Q: What does PET-OMat-S+D3(BJ) (machine-learned potential) give for a 2D sheet of HfZrS2Se2 (under an in-plane biaxial strain of +2%)?
A: The energy relative to the unstrained cell is 8.100 meV/atom and the mean in-plane stress, positive in tension is 1.603 N/m.

Task: estimate the EAM (force field) result for MoAl5 (P6322, no. 182) (uniaxial [0001] strain of -2%).
Answer: energy relative to the unstrained cell 1.709 meV/atom and uniaxial stress, positive in tension -1.649 GPa

Q: What does PBE give for Ni6GeSi (P4/mmm) (-3% biaxial strain in the (001) plane, other dimensions held)?
A: The energy relative to the unstrained cell is 31.97 meV/atom and the mean in-plane stress, positive in tension is -16.10 GPa.

Q: What does PBEsol give for CsBrF (I4/mmm, no. 139) (-0.75% isotropic strain within the (001) plane)?
A: The energy relative to the unstrained cell is 0.567 meV/atom and the mean in-plane stress, positive in tension is -0.269 GPa.

Task: estimate the LDA result for HfSSe (P21/m, no. 11) (uniaxial strain ∥ [001]: +1.6%, transverse dimensions constant).
Answer: energy relative to the unstrained cell 1.858 meV/atom and uniaxial stress, positive in tension 2.100 GPa

Q: What does SevenNet-0 (machine-learned potential) give for open-framework Si (Si24) (biaxially strained by +3% in the (100) plane, cell otherwise fixed)?
A: The energy relative to the unstrained cell is 18.71 meV/atom and the mean in-plane stress, positive in tension is 4.212 GPa.

Q: What does PBEsol give for Si5GeN8 (Cc) (+2% biaxial strain in the (001) plane)?
A: The energy relative to the unstrained cell is 11.83 meV/atom and the mean in-plane stress, positive in tension is 8.790 GPa.

Task: estimate the MACE-MPA-0 (machine-learned potential) result for Ru2CoNiAl4 (Cmmm, no. 65) (-3% isotropic strain within the (001) plane).
Answer: energy relative to the unstrained cell 25.47 meV/atom and mean in-plane stress, positive in tension -10.68 GPa

Q: What does GFN1-xTB (tight binding) give for AlB7N8 (Cmm2, no. 35) (uniaxial [100] strain of -1%)?
A: The energy relative to the unstrained cell is 1.855 meV/atom and the uniaxial stress, positive in tension is -5.843 GPa.

Task: estimate the PBEsol result for anatase-type SnO2 (I41/amd, no. 141) (uniaxial strain ∥ [110]: -3%, transverse dimensions constant).
Answer: energy relative to the unstrained cell 9.510 meV/atom and uniaxial stress, positive in tension -7.094 GPa

Task: estimate the MACE-MPA-0 (machine-learned potential) result for Ta3Nb5N8 (P3m1) (-2.4% biaxial strain in the (0001) plane).
Answer: energy relative to the unstrained cell 32.05 meV/atom and mean in-plane stress, positive in tension -20.30 GPa

Q: What does PBE give for SnZrGe2Si2N8 (Pm, no. 6) (biaxially strained by +3% in the (010) plane, cell otherwise fixed)?
A: The energy relative to the unstrained cell is 27.08 meV/atom and the mean in-plane stress, positive in tension is 10.32 GPa.

Q: What does PBEsol give for AgNbS3 (R3c, no. 161) (uniaxial [1-100] strain of +3.6%)?
A: The energy relative to the unstrained cell is 4.749 meV/atom and the uniaxial stress, positive in tension is 2.322 GPa.

Task: estimate the PET-OMat-S (machine-learned potential) result for GeSi2 (P3m1) (-3% uniaxial strain along [0001], other dimensions held).
Answer: energy relative to the unstrained cell 10.34 meV/atom and uniaxial stress, positive in tension -5.267 GPa

Task: estimate the r²SCAN result for Ba6SiGeO10 (I-42m, no. 121) (-1% isotropic strain within the (110) plane).
Answer: energy relative to the unstrained cell 1.789 meV/atom and mean in-plane stress, positive in tension -1.495 GPa

Q: What does PET-OMAD-S (machine-learned potential) give for NaLiTaNbO6 (R3, no. 146) (+2% isotropic strain within the (10-10) plane)?
A: The energy relative to the unstrained cell is 6.507 meV/atom and the mean in-plane stress, positive in tension is 4.341 GPa.